DFT-LDA run on Ge2RhSiSr in No. 107 finished: formation energy = -0.65 eV atom⁻¹
GGA-PBEsol run on CaGeO5Zr in No. 15, +0.8% (001) biaxial strain finished: volume = 13.4 Å³ per atom
HSE06 hybrid DFT run on ordered Sn0.125Ge0.75Si0.125 in No. 156 finished: volume = 23.9 Å³ per atom
HSE06 hybrid DFT run on Pt3Rh in No. 221 finished: lowest ω_opt(Γ) (< 0 if imaginary) = 133.6 cm-1
MACE-MPA-0 (machine-learned potential) run on Cu4LaRh2 in No. 139 finished: lowest ω_opt(Γ) (< 0 if imaginary) = 52.66 cm-1
PBEsol+SOC run on Co3CuN in No. 221 finished: net spin moment = 0.81 μ_B/atom
GW (G0W0@HSE06) run on HfSnS3Se in Pm finished: theoretical Eg^dir = 1.983 eV
r2SCAN+D3(BJ) run on β-gallium(II) sulfide in No. 194, sheared by +1.2% between the [1-100] and [0001] axes finished: lowest ω_opt(Γ) (< 0 if imaginary) = 21.47 cm-1